Computed values

With r2SCAN+U, we obtain for BaCrO4Si (Pmn21, #31) a crystal density of 4.36 g/cm³.
With DFT (r2SCAN), we obtain for vanadium(IV) oxide (Pbca, #61) a crystal density of 4.50 g/cm³, an energy relative to competing phases of 6 meV atom⁻¹, a crystal binding energy relative to isolated atoms of 6.06 eV atom⁻¹ and a total density of states (TDOS) at E_F of 0.06 per eV per atom. Measurements on VO2 (P21/c) find a density of 4.654 g/cm³ and a cohesive energy of 5.96 eV per atom (heats of formation).